Calculated properties

| crystal | symmetry | system | theory | result |
|---|---|---|---|---|
| MgZnSi2As4 | I-4 | Ge_{As} | the study of a defect (r²SCAN, against HSE06's band edges) | defect formation energy at mid-gap under the most favorable growth conditions 1.06 eV |
| MgHgSi2As4 | I-4 | Ga_{Si} | the study of a defect (r²SCAN, against HSE06's band edges) | defect formation energy at mid-gap under the most favorable growth conditions 0.39 eV; defect formation energy E_f (most stable site, EF at mid-gap, growth conditions favoring the defect) 0.38 eV |
| wurtzite InSb | - | Cd_{In} | the study of a defect (r²SCAN+rVV10, against HSE06's band edges) | defect formation energy at mid-gap under the most favorable growth conditions 0.26 eV |
| moganite (SiO2) | C2/c | V on Si's site | the study of a defect (r²SCAN, against HSE06's band edges) | defect formation energy at mid-gap under the most favorable growth conditions 1.20 eV |
| MgCdSi2P4 | I-4 | Rh on Si's site | the study of a defect (r²SCAN, against HSE06's band edges) | defect formation energy at mid-gap under the most favorable growth conditions 2.77 eV; defect formation energy E_f (most stable site, EF at mid-gap, growth conditions favoring the defect) 2.77 eV |
| CdZnGe2P4 | I-4 | Sb_{Ge} | the study of a defect (r²SCAN, against HSE06's band edges) | defect formation energy at mid-gap under the most favorable growth conditions 1.19 eV; defect formation energy E_f (most stable site, EF at mid-gap, growth conditions favoring the defect) 1.19 eV |
| Al2SbP | I-42d | Na_{i} | the study of a defect (r²SCAN, against HSE06's band edges) | defect formation energy at mid-gap under the most favorable growth conditions 1.27 eV; midgap interstitial formation energy E_form relative to the elemental phase 0.61 eV |
| 2H-WSe2 | P63/mmc | Ge on Se's site | the study of a defect (r²SCAN+rVV10, against HSE06's band edges) | defect formation energy at mid-gap under the most favorable growth conditions 1.92 eV |